Task: estimate the HSE06 result for orthorhombic AlVO$_{4}$ (Cmcm).
Answer: calculated band gap 4.7 eV

Q: What does HSE12s+SOC give for hexagonal Sc$_{3}$RuGa$_{3}$Ge$_{2}$ (P-62m)?
A: The calculated band gap is 0.0 eV.